When the dissociation of gaseous SiF2(NCO) into SiF2 and NCO is calculated with B2GP-PLYP-D3(BJ)//ωB97X-D3(BJ) (remark: not checked against measurements), the BDE(0 K) is 3.13 eV.

When EtOH adsorbed on hydroxylated bixbyite In2O3(111), with 3.4 bridging OH per nm² (adsorbed as the whole molecule, 0.56 per square nanometre) is calculated with RPBE-D3//r2SCAN+rVV10 (remark: not checked against measurements), the adsorption energy, negative when adsorption is favourable is -0.99 eV.

When the reaction HI(g) → I(surface) + 1/2 H2(g) on bare Al(111) following iodine adsorption, 4.8 × 10¹⁴ cm⁻² I added (cell area 0.83 nm²) is calculated with RPBE//r2SCAN+rVV10 (remark: r2SCAN+rVV10 missed its lab check), the mean energy of reaction for building up this coverage from zero is -0.93 eV.

We ran r2SCAN+rVV10 on Pbca ZrO2 with 12.5% Ta on the cation sublattice and 3.12% of the cation sites left vacant for charge compensation (unstressed, disorder represented by a single Zr27Ta4O64 quasirandom cell) and found that its mean Ta charge state from Bader partitioning, positive for electron loss is 3.02 e, its mean Zr charge state from Bader partitioning, positive for electron loss is 2.69 e and its mean O charge state from Bader partitioning, positive for electron loss is -1.32 e.

When a Si atom (bonded to 3 Si at 2.35 to 2.37 Å; 0.0 Å from the defect's centre; 0.6 Å into the Si from the interface) at a Si dangling bond (backed by three Si, a centre of the Pb family) (charge -1; 0.6 Å into the Si from the interface) in a stack of nitrided SiO2 on Si(110) is calculated with r2SCAN ΔSCF on HSE06 geometries (remark: atoms' shifts narrowly missed their lab check; one small model of the interface; the frozen core made Si's shifts 12% too large in test molecules), the EB(Si 2p, with defect) − EB(Si 2p, same atom without defect) is -1.54 eV.

We ran r2SCAN on HSE06 geometries on a substitutional silicon impurity at the hafnium site in ordered Hf0.5Zr0.5O2 [#7] (polar orthorhombic phase, Hf and Zr in alternate (001) planes, charge -1, spin 1/2, about C1 symmetry, nucleus: O with 1 Si at 1.67 Å, 1 Hf at 2.17 Å and 1 Zr at 2.24 Å, 1.67 Å from the atom with the most spin) and found that its net spin within the atom's Voronoi cell is 0.063 electrons.

When the reaction C2H5O* + H2O → EtOH + OH* at a full inhibitor layer of ethanol (bound by EtOH → C2H5O* + ½ H2; 5.9 per nm²) on pristine Mo(110) (supercell area of 1.54 nm²) is calculated with RPBE//r2SCAN+rVV10 (remark: r2SCAN+rVV10 missed its lab check on layers' densities and losses; a barrierless path may exist; the reference surface relaxed to a lower form), the apparent barrier (transition state vs. separated reactants) is 0.14 eV.

We ran r2SCAN on Ge on Ga's site next to interstitial N in wurtzite GaN [P63mc] (charge 0, Cs symmetry, local vibrational mode: the highest of 5, mainly a stretch of N-N) and found that its mode kinetic energy fraction on N at 1.43 Å from the defect's N is 0.56, its fraction of the mode's kinetic energy localized on the defect's N atom is 0.42 and its inclination to the c axis of the motion of the nitrogen atom in the defect is 49 °.

When a substitutional nitrogen impurity at the oxygen site in monoclinic HfO2 [#14] (lowest-energy structure taken separately for each charge) is calculated with DD-r2SCAN (remark: its two charges lie on unlike sites or axes; not checked against measurements), the transition level ε(2+/1-) measured from the VBM is 2.14 eV, the linear pressure coefficient of ε(+2/-1) − E_VBM is 2 meV/GPa and the pressure derivative of the (+2/-1) level depth below the conduction-band minimum is 6 meV/GPa.

When the reaction N-H* + Hf(NMe2)4 → N-Hf(NMe2)3* + HNMe2 (Hf(NMe2)4 = tetrakis(dimethylamido)hafnium) on amorphous Si3N4 with 4.3 NH2 and 4.3 NH per nm² (1.16 nm² cell) is calculated with rev-vdW-DF2//r2SCAN+rVV10 (remark: r2SCAN+rVV10 missed its lab check on barriers; crowded by its periodic images; its edge-sharing tetrahedra may be unusually reactive; one patch of a glass that a learned potential made; the adsorbed molecule has a nearly broken bond; the slab has a lower form), the activation barrier relative to the adsorbed state is 0.35 eV.

When the gas-phase oxidative addition CuCp + H2 → CuH2Cp is calculated with r2SCAN-D4 on a saddle from the learned potential OrbMol-v2 (remark: not checked against measurements; DFT didn't confirm this saddle), the transition-state electronic energy relative to the separated reactants (triplet path) is 201.0 kJ/mol.

We ran transition-state theory on r2SCAN+rVV10 on bis(ethylcyclopentadienyl)ruthenium adsorbed on a full inhibitor layer of butyl(dimethylamino)dimethylsilane (bound by SiMe2(nBu)(NMe2) + H* → SiC6H15* + C2H7N; 2.1 per nm²), less one molecule per cell, on a-SiO2 with a surface OH coverage of 4.1 per nm² (supercell area of 1.45 nm²) (remark: not checked against measurements; one patch of a glass that a learned potential made; the slab has a lower form; with estimated vibrations) and found that its Arrhenius activation energy of molecular desorption at 250 °C is 1.01 eV, its log₁₀ of the Arrhenius prefactor for desorption of the intact molecule, in s⁻¹, at 250 °C is 18.2, its log10 k_des (k_des in s⁻¹) for desorption of the intact molecule at 150 °C is 6.2, its log10 k_des (k_des in s⁻¹) for desorption of the intact molecule at 250 °C is 8.5 and its log10 k_des (k_des in s⁻¹) for desorption of the intact molecule at 350 °C is 10.1.